Simulation summary

## C [Fd-3m], As on C's site next to Be on C's site, charge 0, spin 1/2, about C3v symmetry, nucleus: C with 4 C at 1.52 to 1.55 Å, 2.71 Å from the atom with the most spin, mean of 3 alike
HSE06 hybrid DFT results
isotropic HFCC for ¹³C: 8.16 MHz
dipolar ¹³C hyperfine coupling constant T (A∥ = a_iso + 2T): 2.05 MHz
spin density integrated over the atom's Voronoi cell: 0.014 electrons
l = 0 projected spin population in the atom's PAW sphere: 0.001 electrons
site-projected net spin of p character (PAW sphere): 0.009 electrons

## 4H-carborundum [P63mc], Be–Mg complex (Be_Si–Mg_Si), 4H polytype, charge 0, spin 1, on the hexagonal site of Si and the hexagonal site of Si, about C1 symmetry, nucleus: C with 1 Be at 1.79 Å, 2 Si at 1.85 to 1.86 Å and 1 Mg at 2.14 Å, 3.58 Å from the atom with the most spin
DD-PBE0 on HSE06 geometries results
remark: may be spin-contaminated
isotropic HFCC for ¹³C: 1.99 MHz
dipolar ¹³C hyperfine coupling constant T (A∥ = a_iso + 2T): 8.81 MHz
spin density integrated over the atom's Voronoi cell: 0.199 electrons